Relaxed structures from a DFT study of SiF3 adsorbed on Si-terminated Mo3Si(110) precovered with 14.8 F per nm²

They can include metastable forms and reference structures, such as a clean host or a free molecule. Learned potentials proposed many of the starting structures, and made any amorphous part.

A slab (F23Mo48Si25), relaxed in rev-vdW-DF2 with the first 32 atoms held:
96
Lattice="11.9807 0 0 -3.9936 11.2955 0 0 0 22.5" pbc="T T F"
Si 5.99 0 6
Si 9.984 1.412 6
Si 1.997 2.824 6
Si 5.99 4.236 6
Si -1.997 5.648 6
Si 1.997 7.06 6
Si 5.99 8.472 6
Si -1.997 9.884 6
Mo 0.499 0.706 6.865
Mo 3.494 0.706 6.865
Mo -0.499 3.53 6.865
Mo 8.486 3.53 6.865
Mo 4.493 6.354 6.865
Mo 7.488 6.354 6.865
Mo 0.499 9.178 6.865
Mo 3.494 9.178 6.865
Mo 7.987 0.706 7.729
Mo 5.99 2.118 7.729
Mo 3.994 3.53 7.729
Mo 1.997 4.942 7.729
Mo 0 6.354 7.729
Mo -1.997 7.766 7.729
Mo 7.987 9.178 7.729
Mo 5.99 10.589 7.729
Mo 1.498 2.118 8.594
Mo 10.483 2.118 8.594
Mo 6.489 4.942 8.594
Mo 9.485 4.942 8.594
Mo 2.496 7.766 8.594
Mo 5.491 7.766 8.594
Mo -1.498 10.589 8.594
Mo 1.498 10.589 8.594
Si 3.991 1.441 9.425
Si 7.972 2.821 9.426
Si 0.039 4.238 9.42
Si 3.982 5.629 9.412
Si 7.998 7.061 9.428
Si 0.006 8.453 9.42
Si 3.997 9.909 9.403
Si 7.971 11.29 9.435
Mo 6.511 9.23 10.322
Mo 9.454 0.67 10.387
Mo 6.526 0.783 10.405
Mo 5.466 3.456 10.416
Mo 2.563 3.617 10.413
Mo 1.447 6.31 10.402
Mo -1.445 6.433 10.392
Mo -2.531 9.134 10.355
Mo 9.998 3.573 11.024
Mo 1.975 0.678 11.082
Mo 8.01 4.963 11.138
Mo 5.985 6.351 11.075
Mo 3.969 7.767 11.091
Mo 1.994 9.234 11.081
Mo -0.022 10.581 11.081
Mo -0.036 2.096 11.163
Mo 4.388 1.88 12.002
Mo 7.681 2.243 11.987
Mo 0.288 4.821 11.989
Mo 3.729 5.158 12.011
Mo 8.357 7.719 12
Mo -0.336 7.913 12
Mo 4.386 10.44 11.963
Mo 7.576 10.638 11.977
Si 1.894 2.778 12.707
Si 5.894 8.387 12.758
Si 6.446 4.667 13.201
Si 9.508 5.294 13.212
Si 2.652 7.519 13.246
Si -1.625 10.265 13.187
Si 1.836 10.791 13.176
Si 10.769 1.789 13.368
F -3.205 9.6 13.568
F 5.462 1.098 13.711
F 9.11 1.713 13.675
F 4.845 4.254 13.678
F -0.836 5.635 13.671
F 1.039 7.353 13.704
F 3.073 2.344 13.84
F 1.297 3.969 13.797
F 6.965 3.174 13.852
F 3.011 5.978 13.899
F 9.069 6.823 13.862
F -1.024 8.805 13.864
F 3.43 10.975 13.853
F 11.034 0.22 13.958
F 9.22 4.413 14.518
F 6.724 5.587 14.491
F 3.162 8.35 14.524
F 1.179 10.11 14.473
F -1.526 11.16 14.51
F -0.75 2.576 14.679
Si 5.971 8.463 15.147
F 7.482 8.398 15.636
F 5.394 9.861 15.637
F 5.189 7.311 15.903

A slab (F23Mo48Si25), relaxed in rev-vdW-DF2 with the first 32 atoms held:
96
Lattice="11.9807 0 0 -3.9936 11.2955 0 0 0 22.5" pbc="T T F"
Si 5.99 0 6
Si 9.984 1.412 6
Si 1.997 2.824 6
Si 5.99 4.236 6
Si -1.997 5.648 6
Si 1.997 7.06 6
Si 5.99 8.472 6
Si -1.997 9.884 6
Mo 0.499 0.706 6.865
Mo 3.494 0.706 6.865
Mo -0.499 3.53 6.865
Mo 8.486 3.53 6.865
Mo 4.493 6.354 6.865
Mo 7.488 6.354 6.865
Mo 0.499 9.178 6.865
Mo 3.494 9.178 6.865
Mo 7.987 0.706 7.729
Mo 5.99 2.118 7.729
Mo 3.994 3.53 7.729
Mo 1.997 4.942 7.729
Mo 0 6.354 7.729
Mo -1.997 7.766 7.729
Mo 7.987 9.178 7.729
Mo 5.99 10.589 7.729
Mo 1.498 2.118 8.594
Mo 10.483 2.118 8.594
Mo 6.489 4.942 8.594
Mo 9.485 4.942 8.594
Mo 2.496 7.766 8.594
Mo 5.491 7.766 8.594
Mo -1.498 10.589 8.594
Mo 1.498 10.589 8.594
Si 3.983 1.45 9.42
Si 7.967 2.822 9.42
Si 0.029 4.243 9.425
Si 3.979 5.63 9.412
Si 8.009 7.072 9.402
Si 0.002 8.456 9.425
Si 3.992 9.894 9.427
Si 7.987 11.279 9.434
Mo 6.531 9.218 10.325
Mo 9.453 0.658 10.355
Mo 6.546 0.781 10.391
Mo 5.466 3.468 10.402
Mo 2.555 3.622 10.413
Mo 1.436 6.307 10.416
Mo -1.438 6.413 10.405
Mo -2.52 9.136 10.387
Mo 0.035 10.617 11.023
Mo -0.022 2.088 11.083
Mo 9.983 3.508 11.079
Mo 8.04 4.957 11.081
Mo 6.001 6.331 11.09
Mo 3.992 7.76 11.075
Mo 2.008 9.208 11.138
Mo 1.988 0.664 11.162
Mo 4.449 1.878 11.988
Mo 7.572 2.318 11.999
Mo 0.311 4.764 12.002
Mo 3.621 5.236 12.011
Mo 8.381 7.613 11.963
Mo -0.444 7.989 11.987
Mo 4.485 10.45 11.999
Mo 7.511 10.691 11.977
Si 1.989 2.711 12.705
Si 5.942 8.352 12.755
Si 10.228 1.882 13.184
Si 6.208 5.003 13.245
Si 9.565 5.325 13.176
Si 2.253 7.629 13.2
Si 1.824 10.726 13.214
Si -1.899 10.746 13.366
F 10.125 0.174 13.57
F 5.589 1.087 13.671
F 6.588 3.426 13.705
F -0.784 5.509 13.714
F 2.399 5.982 13.681
F -1.417 9.157 13.676
F 3.312 2.544 13.797
F 1.189 3.675 13.839
F 8.649 1.967 13.858
F 4.635 4.828 13.898
F 9.209 6.89 13.852
F 0.672 7.619 13.851
F 3.412 10.826 13.866
F -3.467 10.471 13.957
F 11.033 2.281 14.508
F 9.138 4.479 14.472
F 6.821 5.762 14.522
F 3.027 8.201 14.489
F 1.089 10.159 14.519
F 2.681 0.15 14.677
Si 5.991 8.449 15.145
F 7.501 8.368 15.638
F 5.426 9.852 15.635
F 5.163 7.327 15.897

A slab (F23Mo48Si25), relaxed in rev-vdW-DF2 with the first 32 atoms held:
96
Lattice="11.9807 0 0 -3.9936 11.2955 0 0 0 22.5" pbc="T T F"
Si 5.99 0 6
Si 9.984 1.412 6
Si 1.997 2.824 6
Si 5.99 4.236 6
Si -1.997 5.648 6
Si 1.997 7.06 6
Si 5.99 8.472 6
Si -1.997 9.884 6
Mo 0.499 0.706 6.865
Mo 3.494 0.706 6.865
Mo -0.499 3.53 6.865
Mo 8.486 3.53 6.865
Mo 4.493 6.354 6.865
Mo 7.488 6.354 6.865
Mo 0.499 9.178 6.865
Mo 3.494 9.178 6.865
Mo 7.987 0.706 7.729
Mo 5.99 2.118 7.729
Mo 3.994 3.53 7.729
Mo 1.997 4.942 7.729
Mo 0 6.354 7.729
Mo -1.997 7.766 7.729
Mo 7.987 9.178 7.729
Mo 5.99 10.589 7.729
Mo 1.498 2.118 8.594
Mo 10.483 2.118 8.594
Mo 6.489 4.942 8.594
Mo 9.485 4.942 8.594
Mo 2.496 7.766 8.594
Mo 5.491 7.766 8.594
Mo -1.498 10.589 8.594
Mo 1.498 10.589 8.594
Si 3.972 1.451 9.419
Si 7.968 2.814 9.405
Si 0.031 4.249 9.415
Si 3.983 5.629 9.418
Si 8.003 7.054 9.424
Si -0.002 8.442 9.42
Si 7.98 11.265 9.394
Si 3.99 9.881 9.458
Mo 9.438 0.66 10.313
Mo 6.524 0.748 10.375
Mo 5.441 3.477 10.405
Mo 2.555 3.62 10.43
Mo 1.425 6.293 10.42
Mo -1.47 6.406 10.406
Mo -2.546 9.091 10.385
Mo 6.494 9.222 10.382
Mo -0.029 2.097 11.041
Mo -0.009 10.583 11.012
Mo 1.978 0.632 11.131
Mo 9.98 3.544 11.085
Mo 7.949 4.926 11.105
Mo 5.991 6.396 11.101
Mo 3.932 7.728 11.085
Mo 1.985 9.195 11.158
Mo 7.528 10.787 11.946
Mo 4.452 1.88 11.972
Mo 7.614 2.248 11.962
Mo 0.319 4.727 12.006
Mo 3.659 5.199 12.029
Mo 8.41 7.597 11.996
Mo -0.441 7.982 11.983
Mo 4.467 10.529 11.997
Si 1.978 2.646 12.695
Si 10.01 1.474 12.773
Si 6.51 4.57 13.219
Si 9.734 5.006 13.219
Si 2.275 7.491 13.197
Si 5.757 7.787 13.27
Si -1.987 10.65 13.315
Si 1.784 10.602 13.306
F 5.376 0.934 13.671
F 4.887 4.438 13.725
F -1.575 9.044 13.68
F 5.351 9.375 13.683
F 3.268 2.447 13.797
F 1.123 3.509 13.847
F -0.641 5.293 13.813
F 2.542 5.875 13.786
F 9.356 6.574 13.75
F 0.662 7.432 13.791
F 6.863 2.996 13.862
F 7.339 8.064 13.853
F -3.586 10.474 13.934
F 3.319 10.862 13.945
F 9.324 4.163 14.525
F 7.03 5.36 14.515
F 2.877 8.209 14.501
F 2.605 0.047 14.624
F 5.152 7.077 14.566
F 0.99 10.017 14.566
Si 10.03 1.406 15.143
F 6.326 11.205 15.604
F 8.637 1.798 15.792
F -0.798 2.31 15.759

A slab (F23Mo48Si25), relaxed in rev-vdW-DF2 with the first 32 atoms held:
96
Lattice="11.9807 0 0 -3.9936 11.2955 0 0 0 22.5" pbc="T T F"
Si 5.99 0 6
Si 9.984 1.412 6
Si 1.997 2.824 6
Si 5.99 4.236 6
Si -1.997 5.648 6
Si 1.997 7.06 6
Si 5.99 8.472 6
Si -1.997 9.884 6
Mo 0.499 0.706 6.865
Mo 3.494 0.706 6.865
Mo -0.499 3.53 6.865
Mo 8.486 3.53 6.865
Mo 4.493 6.354 6.865
Mo 7.488 6.354 6.865
Mo 0.499 9.178 6.865
Mo 3.494 9.178 6.865
Mo 7.987 0.706 7.729
Mo 5.99 2.118 7.729
Mo 3.994 3.53 7.729
Mo 1.997 4.942 7.729
Mo 0 6.354 7.729
Mo -1.997 7.766 7.729
Mo 7.987 9.178 7.729
Mo 5.99 10.589 7.729
Mo 1.498 2.118 8.594
Mo 10.483 2.118 8.594
Mo 6.489 4.942 8.594
Mo 9.485 4.942 8.594
Mo 2.496 7.766 8.594
Mo 5.491 7.766 8.594
Mo -1.498 10.589 8.594
Mo 1.498 10.589 8.594
Si 11.969 0.002 9.421
Si 4.001 1.421 9.409
Si 7.978 2.815 9.408
Si 0.007 4.242 9.417
Si 3.973 5.637 9.412
Si -0.016 8.463 9.43
Si 4.033 9.886 9.425
Si 8.003 7.055 9.451
Mo -2.519 9.107 10.317
Mo 9.425 0.664 10.377
Mo 6.52 0.772 10.378
Mo 5.437 3.464 10.388
Mo 2.524 3.59 10.387
Mo 1.447 6.284 10.391
Mo -1.472 6.422 10.386
Mo 6.573 9.22 10.389
Mo 5.974 6.335 11.036
Mo 2.012 9.201 11.005
Mo 2.01 0.71 11.055
Mo 9.977 3.574 11.057
Mo 0.035 10.567 11.142
Mo -0.011 2.129 11.168
Mo 7.912 4.93 11.152
Mo 3.961 7.752 11.16
Mo 4.28 1.973 11.963
Mo 7.686 2.231 11.95
Mo 0.303 4.842 11.986
Mo 3.684 5.061 11.967
Mo 4.279 10.515 11.991
Mo 7.69 10.716 11.965
Mo -0.461 7.875 12.07
Mo 8.64 7.737 12.302
Si 5.903 8.505 12.698
Si -1.964 9.983 12.787
Si 9.716 5.556 12.946
Si 1.49 2.454 13.231
Si 10.601 1.666 13.264
Si 6.693 4.551 13.376
Si 2.823 7.458 13.366
Si 1.254 10.883 13.356
F 8.95 1.277 13.56
F 3.118 2.861 13.604
F 5.021 4.419 13.625
F -0.62 5.918 13.629
F 1.178 7.641 13.639
F 2.926 11.027 13.664
F 5.273 9.653 13.799
F 11.09 0.166 13.929
F 4.956 1.159 13.918
F 6.983 2.954 13.901
F 1.032 3.985 13.851
F 2.889 5.851 13.899
F 6.715 7.682 13.885
F 9.395 4.654 14.251
F -1.633 10.55 14.27
F 1.288 1.6 14.564
F 10.774 2.546 14.583
F 3.351 8.154 14.703
F 0.936 10.059 14.677
F 6.937 5.304 14.751
Si -2.687 7.935 14.86
F -1.12 8.116 15.169
F 8.481 9.16 15.492
F 8.882 6.721 15.803

A slab (F20Mo48Si24), relaxed in rev-vdW-DF2 with the first 32 atoms held:
92
Lattice="11.9807 0 0 -3.9936 11.2955 0 0 0 22.5" pbc="T T F"
Si 5.99 0 6
Si 9.984 1.412 6
Si 1.997 2.824 6
Si 5.99 4.236 6
Si -1.997 5.648 6
Si 1.997 7.06 6
Si 5.99 8.472 6
Si -1.997 9.884 6
Mo 0.499 0.706 6.865
Mo 3.494 0.706 6.865
Mo -0.499 3.53 6.865
Mo 8.486 3.53 6.865
Mo 4.493 6.354 6.865
Mo 7.488 6.354 6.865
Mo 0.499 9.178 6.865
Mo 3.494 9.178 6.865
Mo 7.987 0.706 7.729
Mo 5.99 2.118 7.729
Mo 3.994 3.53 7.729
Mo 1.997 4.942 7.729
Mo 0 6.354 7.729
Mo -1.997 7.766 7.729
Mo 7.987 9.178 7.729
Mo 5.99 10.589 7.729
Mo 1.498 2.118 8.594
Mo 10.483 2.118 8.594
Mo 6.489 4.942 8.594
Mo 9.485 4.942 8.594
Mo 2.496 7.766 8.594
Mo 5.491 7.766 8.594
Mo -1.498 10.589 8.594
Mo 1.498 10.589 8.594
Si 0.009 0.017 9.445
Si 3.98 1.445 9.43
Si 7.978 2.819 9.421
Si 0.038 4.235 9.426
Si 3.978 5.624 9.409
Si 8.011 7.07 9.413
Si -0.005 8.459 9.418
Si 4.001 9.913 9.408
Mo 6.535 9.25 10.268
Mo 9.463 0.652 10.408
Mo 6.544 0.799 10.407
Mo 5.463 3.461 10.413
Mo 2.553 3.606 10.417
Mo 1.45 6.311 10.404
Mo -1.442 6.433 10.387
Mo -2.546 9.135 10.404
Mo 9.993 3.567 11.032
Mo 0.027 10.601 11.04
Mo 8.009 4.957 11.126
Mo 5.987 6.364 11.052
Mo 3.975 7.773 11.083
Mo 1.999 9.236 11.083
Mo 1.98 0.64 11.159
Mo -0.045 2.083 11.173
Mo 4.407 1.888 12.005
Mo 7.657 2.295 11.997
Mo 0.299 4.822 11.989
Mo 3.707 5.175 11.998
Mo 8.315 7.64 11.993
Mo -0.353 7.915 11.982
Mo 4.419 10.404 11.989
Mo 7.518 10.612 12.038
Si 5.977 8.467 12.638
Si 1.917 2.768 12.712
Si 6.429 4.776 13.227
Si 9.559 5.392 13.161
Si 1.883 10.825 13.158
Si 2.667 7.555 13.28
Si -1.774 10.532 13.315
Si 10.68 1.826 13.361
F 5.514 1.126 13.715
F 9.021 1.88 13.703
F 4.827 4.398 13.708
F -0.787 5.737 13.656
F 1.052 7.529 13.747
F -1.091 9.022 13.727
F 3.146 2.443 13.84
F 1.262 3.931 13.801
F 6.92 3.282 13.864
F 2.888 5.968 13.868
F 9.117 6.934 13.869
F -3.274 9.973 13.87
F 3.484 10.998 13.854
F 10.765 0.245 13.955
F 9.244 4.525 14.475
F 6.714 5.726 14.493
F 1.249 10.123 14.455
F 2.653 0.022 14.64
F 3.322 8.287 14.55
F -0.772 2.567 14.678
